compound, symmetry, system, method, remark, energy relative to the Pmc21 order [meV/atom]
Cd2SSe, Pmn21, -, Stillinger-Weber (force field), -, 2.029
ordered HgS0.5Se0.5, No. 156, -, PBE+D3(BJ), doubtful: it includes the strain energy of another functional's geometry, 3.534
ordered Sn0.5Ge0.5Se, No. 31, ordered Pm structure with 100% unlike-atom pairs, PET-OMat-S (machine-learned potential), doubtful: it includes the strain energy of another functional's geometry, 3.225
ordered In0.5Ga0.5As0.5P0.5, No. 8, -, HSE03, doubtful: it includes the strain energy of another functional's geometry, 11.56
PtNiSi2, No. 11, ordered Pm structure with 50% unlike-atom pairs, PBEsol, doubtful: it includes the strain energy of another functional's geometry, -4.119